DFT results

r²SCAN+rVV10 run on shorted FeCAP made of (001)-oriented Pca21 Hf0.5Zr0.5O2 and (111)-oriented, tantalum-terminated TaN electrodes, 8 cation planes thick, ordered alloy, rock-salt TaN strained to fit the film, abrupt single-domain model, polarization counted from cubic fluorite, with 1/2 O added and 1/2 H added for each outermost cation at its top interface, polarized away from the top interface (remark: not checked against measurements; an electrode reconstructed; an electrode reconstructed in the reference capacitor; includes any change in the interface's reconstruction) finished: ΔE_OH relative to the stoichiometric interface, O2 and H2 references at 0 K, uncorrected = -5.62 eV per OH added